Calculated properties

Crystal, Space group, Method, Remark, Result
B1 MgO (100) with an orthorhombic SrZrO3 (010) overlayer, -, r2SCAN+rVV10, -, work of separation 1.99 J/m²; shortest distance across 2.10 Å; interface dipole 0.0601 eV
Fm-3m Cu(100) on Ia-3 Y2O3(110), -, r2SCAN+rVV10, -, shortest distance across 2.00 Å; interface dipole 2.29 eV
monolayer WSe2 on TiN(110), -, r2SCAN+rVV10, -, unrelaxed work of separation 1.06 J/m²; spacing 2.54 Å; work function of the contact 3.08 eV; change of vacuum level on adding the sheet 0.841 eV
monoclinic ScAl3N4 (010) [wurtzite (11-20)] covered by cubic SrF2 (110), -, r2SCAN+rVV10 with HSE06 band edges, -, valence offset (film less substrate) -4.01 eV; conduction offset (film less substrate) 0.0191 eV
Au(111) on Ti-ended Ti2SC(0001) (211 MAX structure), -, r2SCAN+rVV10, -, work of separation 4.02 J/m²; work of adhesion (at most twice the metal's surface energy) 2.45 J/m²; contact angle 0 degrees; spacing 2.35 Å
"cubic Si (110) covered by orthorhombic Sr2Sn (100), fit 2", -, r2SCAN+rVV10 with HSE06 band edges, -, valence offset (film less substrate) 0.297 eV; conduction offset (film less substrate) -0.291 eV
Mn2Fe3Ga3, Cm, r²SCAN, -, magnetic moment 0.00 μB per atom
P42/mnm MoO2(101) on C2/c Nb2O5(100), -, r2SCAN+rVV10 with HSE06 band edges, this method failed a lab check: a barrier's change between two metals on one substrate, electron barrier 0.687 eV; hole barrier 3.42 eV
cubic C (110) with a cubic CdSe (110) overlayer, -, r2SCAN+rVV10, -, shortest distance across 2.01 Å
YCu6Ge2, P4/mmm, r²SCAN, -, density 7.86 g/cm³; energy above competing phases 56 meV/atom; cohesive energy 4.17 eV/atom; states at Fermi level 0.34 per eV per atom
orthorhombic SiSe2 (010) covered by trigonal BaMg2P2 (10-11), -, r2SCAN+rVV10 with HSE06 band edges, -, valence offset (film less substrate) 2.21 eV; conduction offset (film less substrate) 1.31 eV
Ia-3 Y2O3(110) on Fm-3m MgS(100), -, r2SCAN+rVV10, -, work of separation 1.25 J/m²; shortest distance across 2.01 Å; interface dipole -2.12 eV
rhombohedral CaCO3 (0001) with a fcc Cu (111) overlayer, -, r2SCAN+rVV10, -, shortest distance across 2.21 Å; interface dipole 0.694 eV
Pnma PdGe(101) on Ccce AuSn4(001), -, r2SCAN+rVV10, -, work of separation 1.51 J/m²; shortest distance across 2.61 Å; contact potential 0.519 eV
"interface of ZnO with Mg0.3125Cd0.1875Zn0.5O, pseudomorphic on In0.3125Ga0.6875N(10−10)", -, HSE06 + SOC, -, electron barrier from the first layer into the second 0.0733 eV; calculated first layer's gap 2.35 eV; calculated second layer's gap 2.65 eV
cubic AlAs (110) with a cubic ZrO2 (110) overlayer, -, r2SCAN+rVV10, -, work of separation 1.25 J/m²; shortest distance across 1.74 Å; interface dipole -2.50 eV